Computed values

Within Boltzmann equation in r2SCAN, with Ra's mass set to 137.3, Ra3La(BO3)3 (R-3, no. 148) (temperature: 300, mass of: Ra, mass: 137.3) is found to have a share of the lattice thermal conductivity that is tunnelling between modes at 300 K by the Boltzmann equation in r2SCAN, with one element's mass changed of 32.13 %, a share of the heat-carrying phonons' scattering that is by four-phonon collisions at 300 K by the Boltzmann equation in r2SCAN, with one element's mass changed of 13.9 %, a free path beyond which half of the heat is carried at 300 K by the Boltzmann equation in r2SCAN, with one element's mass changed of 15.6 nm, a lattice thermal conductivity along a at 300 K by the Boltzmann equation in r2SCAN, with one element's mass changed of 1.00 W/(m K), a lattice thermal conductivity along b at 300 K by the Boltzmann equation in r2SCAN, with one element's mass changed of 1.00 W/(m K) and a lattice thermal conductivity along c at 300 K by the Boltzmann equation in r2SCAN, with one element's mass changed of 1.11 W/(m K).